Simulation summary

* a-InGaO (In:Ga = 1:1), In atom (bonded to 6 O; 3.82 Å from the defect) at interstitial H (charge -1; as a hydroxyl; nearest metals Ga at 2.4 Å, Ga at 2.4 Å, Ga at 2.6 Å, In at 2.9 Å and In at 3.1 Å): DFT-r2SCAN (remark: not checked against measurements; a learned potential made the glass; it may ionize in a larger cell; metals trap two of the electrons, and in HSE06 such forms are almost never as stable as charge +1; includes a lasting rearrangement of the glass; without the cell's charged background, about 0.2 eV higher per unit of positive charge; with the core hole its sign may differ) In 1s XPS binding energy shift (initial-state approximation) referenced to the mean of all In sites in the defect-free film 0.30 eV, initial-state In 1s core-level shift (CLS) from the same atom's binding energy in the pristine structure 0.04 eV
* gas-phase electron-impact dissociative ionization HfOI + e⁻ → O⁺ + HfI + 2e⁻: r2SCAN-D4//ωB97X-D3(BJ) (remark: not checked against measurements) thermodynamic threshold energy at 0 K 21.71 eV
* the gas-phase reaction Ru(EtCp)2 + NH3 → Ru(EtCp)(NH2) + EtCpH: r2SCAN-D4//PBE0-D3(BJ) (remark: not checked against measurements; the saddle lies below the separated products; the barrier from the reactants' complex may be much higher) one-step activation enthalpy at 298 K relative to the separated reactants 190.5 kJ/mol
* the gas-phase dissociative electron attachment e⁻ + WO2Br → WO2 + Br⁻: ωB97M-V//ωB97X-D3(BJ) (remark: not checked against measurements; spin-contaminated) thermodynamic threshold energy at 0 K 0.89 eV
* the reaction Rh(cod)(Cp)* → Rh(cyclo[CH2CH2CHCHCH2CHCHCH])(Cp)* + H* on Rh(111) precovered with 1.3 (Cp) per nm², 1.57 nm² cell, cod: 1,5-cyclooctadiene: optB88-vdW//rev-vdW-DF2 (remark: the same calculation in rev-vdW-DF2 missed its lab check on clean surfaces' barriers; any barrier to entering the layer is left out) transition-state energy referenced to the vapour-phase reactant -0.57 eV
* bare C54-phase TiSi2(001), surface Ti atom (bonded to 8 Si, and to F of the adsorbate; 0.1 Å above the adsorbate-free surface's top heavy atom; one of 3 alike) beside reacted SF6 (split into F3S (on Si) and 3 × F (on Ti)), coverage 0.64 per nm²: r2SCAN+rVV10 (remark: the thin slab distorts; the surface is metastable, as it has a lower form; other products may be lower) minimum Ti–Si bond length 2.65 angstrom, d_max(Ti–Si) 2.92 angstrom, d(Ti–F_ads) 1.81 angstrom
* the aqueous cleavage of the Ga-As bond of Ga(OH)2(H2O)-AsH2 (a cluster model of GaAs) by water (helped by NH3), 3 further explicit waters, etchant at 1 mol/L, hydrolysis: ωB97M-V/C-PCM//B3LYP-D4 (remark: this method missed its lab check; in ωB97M-V/SMD it lies below a neighboring minimum, so is no barrier from that side; includes the metal's uptake of water; the metal may hold too few waters) ΔG(isolated reactants → transition state 2) for cleavage of the Ga–As bond at 25 °C 36.8 kJ/mol
* cubic Pt7Cu [Fm-3m, #225]: DFT-HSE06 (remark: not checked against measurements; this method has a lower state, which isn't used) ρ₀λ product (constant mean free path approximation) 5.58 ×10⁻¹⁶ Ω m²
* aqueous cleavage of the Zn-O bond of Zn(OH)(H2O)2-OGa(OH)2(H2O) (a cluster model of an oxide of In, Ga, Zn or Sn, such as IGZO or ITO) by oxalic acid, 3 further explicit waters, etchant at 1 mol/L, a path on which the metal first binds the new group: PBE0-D3(BJ)/SMD//B3LYP-D4 (remark: this method missed its lab check; includes the metal's uptake of water; the metal may hold too few waters; forms with a further bridge, which can be much lower, were left out) ΔGRC relative to isolated reactants (T = 25 °C) -49.1 kJ/mol, G_rel of the 1st TS (forming Zn–O bond, 25 °C, zero at separated reactants) -35.0 kJ/mol, G(first intermediate) − G(separated reactants) at 25 °C (intermediate with the bond intact and a new non-water group on the metal) -58.6 kJ/mol, free energy of the second transition state (formation of the Zn–O bond) relative to the isolated reactants at 25 °C -41.5 kJ/mol, G(INT2) − G(separated reactants) at 25 °C (bond intact, new non-aqua ligand on the metal) -60.3 kJ/mol, IM3 free energy (ΔG) measured from the separate reactants at 25 °C with a new group other than water attached to the metal before bond cleavage -71.0 kJ/mol
* the reaction C2H2* → 2 CH* on Si-terminated CoSi2(111): harmonic transition-state theory on r2SCAN+rVV10//rev-vdW-DF2 (remark: the same calculation in rev-vdW-DF2 missed its lab check on barriers; the saddle has no imaginary mode on a rigid slab) log10(kf/s⁻¹) at 200 °C -11.5, log10(kf/s⁻¹) at 300 °C -7.1, log10(kf/s⁻¹) at 400 °C -4.1, log10(k_rev/s⁻¹) at 300 °C, per site at unit coverages 7.6, log10 of the probability of reaction per surface impingement from the gas at 300 °C -0.4
* amorphous phase of In-Ga-Zn-O with 1:1:4 cation stoichiometry, O atom (bonded to 4 Zn; 3.43 Å from the defect) at an O vacancy holding one H (charge +1; as H on metal; the missing O was bonded to 1 Ga and 2 Zn; nearest metals Ga at 1.7 Å, Zn at 1.9 Å, Zn at 2.9 Å, Ga at 3.4 Å and Zn at 3.4 Å): DFT-r2SCAN (remark: not checked against measurements; a learned potential made the glass; without the cell's charged background, about 0.2 eV higher per unit of positive charge; with the core hole its sign may differ) O 1s XPS binding energy shift (initial-state approximation) referenced to the mean of all O sites in the defect-free film 0.53 eV, initial-state O 1s core-level shift (CLS) from the same atom's binding energy in the pristine structure 0.12 eV
* bare Ru(0001), Ru atom (in C8H10ORu; bonded to 7 C, and to 3 Ru of the surface) of reacted RuCpEt(CO)2 (split into C8H10ORu (on Ru) and CO (on Ru)), coverage 0.99 per nm²: PBEsol ΔSCF on r2SCAN+rVV10 geometries (remark: its lab check passed, but had no case like this; other products may be lower; less sure for a transition metal in a compound) Ru 3d5/2 BE (vs. EF, one-point calibration to experiment) 280.28 eV, Ru 3d5/2 binding energy shift relative to the substrate peak 0.29 eV
* adsorbed SiH4 on an unsupported WS2 monolayer, coverage 0.72 per nm², intact: ωB97M-V//r2SCAN+rVV10 (remark: not checked against measurements) E_slab+ads − E_slab − E_ads,free -0.23 eV
* alpha-quartz SiO2 [P3221], Se on O's site, net spin 2 μB at charge +2 and 1 μB at charge +1, in a metastable form at charge +2: DFT-HSE06 (remark: the carrier changes its orbital on the way; one vibration describes it poorly; such barriers missed their lab check, and real ones can be far lower) classical activation energy for hole capture at charge +1, from the CC diagram 0.59 eV
* gas-phase silylation Mo(CH2CHCH2)Cp(CO)2 + Si2H6 → Mo(SiH3)Cp(CO)2 + SiH3CH2CHCH2: PW6B95-D3(BJ)//ωB97X-D3(BJ) (remark: not checked against measurements) 298 K reaction enthalpy 43.8 kJ/mol
* gas-phase dissociative ionization e⁻ + Hacac → CH3C(O)CHC(CH2)OH + H⁺ + 2 e⁻, parent molecule: acetylacetone (enol): B2GP-PLYP-D3(BJ)//ωB97X-D3(BJ) (remark: this method's mean absolute error is over its lab check's limit) thermodynamic threshold energy at 0 K 17.44 eV
* the reaction AlH(iPr-amd)* → Al(iPr-amd)* + H* on Al-terminated θ-CuAl2(001), iPr-amd: N,N'-diisopropylacetamidinate: rev-vdW-DF2 (remark: this method missed its lab check) forward activation barrier from the adsorbed reactant 0.57 eV
* gaseous Ir(SiH3)(CO)4, name: tetracarbonyl(silyl)iridium: binary-encounter-Bethe (BEB) theory on Hartree-Fock orbitals with an ωB97M-V threshold (remark: not checked against measurements; Hartree-Fock's electronic state may differ from DFT's) maximum total electron ionization cross section σ_max 19.0 Å², E(σ_max) for electron-impact ionization 86 eV
* third transition state in the aqueous cleavage of the Si-O bond of Si(OH)3-OAs(OH)2 (a cluster model of arsenic-doped oxide) by water (helped by H3PO4), 3 further explicit waters, etchant at 1 mol/L, associative path; at this point: Si-O breaks and 2 H transfers: ωB97M-V/SMD//B3LYP-D4 Si(central)–O(leaving) Wiberg index 0.25, IAO charge on the central Si atom 1.90 e, leaving O atom charge (IAO) -0.79 e
* bare TiN(100), bis(cyclopentadienyl)ruthenium adsorbed on a full inhibitor layer of ethanol (bound by EtOH → C2H5O* + ½ H2; 6.7 per nm²), 1.78 nm² cell, gas at 10 Pa: transition-state theory on rev-vdW-DF2//r2SCAN+rVV10 (remark: not checked against measurements; with estimated vibrations) log10 θeq of the intact molecule at 250 °C, neglecting reactions -9.3
* Ga-O bond breaking by HF2⁻(aq) in Ga2O3 modeled as a Ga(OH)F(H2O)-OGa(OH)2(H2O) cluster, 3 further explicit waters, etchant at 1 mol/L, a path on which the metal first binds the new group: ωB97M-V/C-PCM//B3LYP-D4 (remark: this method missed its lab check; the metal has fewer neighbors than in many solids, so may react far more easily than its film; the metal may hold too few waters; ωB97M-V's barriers on metals are below measured ones; forms with a further bridge, which can be much lower, were left out) Gibbs free energy barrier at 25 °C (largest rise from the reactants or any preceding minimum) 36.1 kJ/mol, per-bond log10 TST rate (rate in s⁻¹) for 1 M etchant at T = 25 °C 6.5
* BHF2* dissociation to BHF* + F* at the (321) surface of molybdenum: r2SCAN+rVV10//rev-vdW-DF2 (remark: not checked against measurements) ΔrE for separately adsorbed species -1.14 eV
* CH3CH2OH* dissociation to CH2CH2OH* + H* at the (110) surface of tungsten: harmonic transition-state theory on r2SCAN+rVV10//rev-vdW-DF2 (remark: the same calculation in rev-vdW-DF2 missed its lab check on barriers) log10(kf/s⁻¹) at 200 °C 6.5, log10(kf/s⁻¹) at 300 °C 7.4, log10(kf/s⁻¹) at 400 °C 8.0, log10(k_rev/s⁻¹) at 300 °C, per site at unit coverages 0.7, log10 of the probability of reaction per surface impingement from the gas at 300 °C -0.1
* lone Ti ad-atom on Cu(110): RPBE (remark: the same calculation in r2SCAN+rVV10 missed its lab check on barriers; the adatom is metastable, as it's lower once it enters or rearranges the surface) activation energy for adatom hopping along the easiest direction 0.170 eV, Ea for hopping along the second-fastest diffusion direction 1.468 eV, surface exchange barrier 0.086 eV